At the PBEsol on HSE06 bands with spin–orbit coupling level, SrAl2C2 (space group P-3m1) (+2.4% biaxial strain in the (0001) plane) shows an electron mobility averaged over all directions at room temperature of 194.4 cm²/Vs, an average electron mobility in the strained plane at room temperature of 244.2 cm²/Vs, a 300 K electron mobility, perpendicular to the plane of strain of 94.68 cm²/Vs, a hole mobility at room temperature averaged over x, y and z of 61.55 cm²/Vs, a 300 K average hole mobility in the plane of the applied strain of 73.88 cm²/Vs and a hole drift mobility perpendicular to the plane of strain (T = 300 K) of 36.89 cm²/Vs. Experimentally, Ca2Nb2O7 (phase not stated) has a density of 4.496 g/cm³ (from XRD lattice parameters). At the r2SCAN level, Ca$_2$Nb$_2$O$_7$ (space group No. 12) shows a lattice parameter along the a axis of 6.792 angstrom, a lattice constant b of 9.643 angstrom, a unit-cell parameter c of 5.472 angstrom, a calculated density of 3.569 g cm⁻³, a mean NN distance of 1.936 angstrom and a β (conventional cell) of 101.0 degrees.